{"formula": "HNEt2 adsorbed on Ru(0001), with a full layer of H in fcc hollows", "case": "non-dissociative adsorption, θ = 0.99 nm⁻²", "xc": "r2SCAN+rVV10", "shortest bond from adsorbate N to surface Ru [Å]": 2.73, "largest adsorption-induced change in C-N bond length [Å]": 0.018, "largest adsorption-induced change in C-H bond length [Å]": -0.012}